First-principles data

formula  symmetry  functional  critical shear strain γ_c at peak stress [%]  τ_ideal on (001) along [100] [GPa]
Y15C19  P4/mnc, No. 128  r2SCAN  25  12.79
TaZrSb  I4/mmm, No. 139  r2SCAN  20  6.08
Ta2La3N6  I4/mmm, No. 139  r2SCAN  20  12.06
TaYC2  R-3m, No. 166  r2SCAN  20  24.2
TaScN2  P63/mmc, No. 194  r2SCAN  25  30.58
Cr5B2P  I4/mcm, No. 140  r2SCAN  20  21.4
Zr2TiC3  P-3m1  r2SCAN  22  30.2
MnMg3Te4  P-4m2, No. 115  r2SCAN  35  4.51
GaTa5B2  I4/mcm, No. 140  r2SCAN  20  27.3